[one-shot HSE06 on r2SCAN+rVV10 orbitals and geometries] free-standing (001) slab of antipolar orthorhombic (Pbca) Hf0.5Zr0.5O2 with 6 cation layers, indexed on a 10.0 × 5.2 × 5.1 Å cell, Hf and Zr in alternate planes, bare, doped with 2 Y for Hf and 1 O vacancy per 53 Å² cell, dopants in the outermost cation layer (remark: not checked against measurements; includes a lasting rearrangement of the host): dopant formation energy with bixbyite Y2O3 as source and monoclinic HfO2 as sink = -0.292 eV per Y
[one-shot HSE06 on r2SCAN+rVV10 orbitals and geometries] unsupported 6-cation-layer slab model of the rutile (P42/mnm) GeO2 (110) surface, 2×1 cell, bare, doped with 2 Y for Ge and 1 O vacancy per 36 Å² cell, dopants in the middle layers (remark: not checked against measurements): solution energy (taking up bixbyite Y2O3 and giving off rutile GeO2) = 1.106 eV per Y
[r2SCAN+rVV10] a free-standing (010) film of 6 cation layers cut from polar orthorhombic (Pca21) ZrO2, polar axis c, 2×1 cell, bare, doped with 2 Y for Zr and 1 O vacancy per 54 Å² cell, dopants in the second cation layer (remark: not checked against measurements; the doped film is only metastable): dopant formation energy with bixbyite Y2O3 as source and monoclinic ZrO2 as sink = -0.008 eV per Y, change in vacuum-level offset upon doping (face nearer the dopants minus far face) = 0.31 eV
[r2SCAN+rVV10] substrate-free HfO2 film 6 cation layers thick, cut parallel to the (-111) plane of the monoclinic P21/c crystal, with 2 H2O taken up on each face, doped with 2 Y for Hf and 1 O vacancy per 44 Å² cell, dopants in the second cation layer (remark: not checked against measurements): dopant formation energy with bixbyite Y2O3 as source and monoclinic HfO2 as sink = 0.606 eV per Y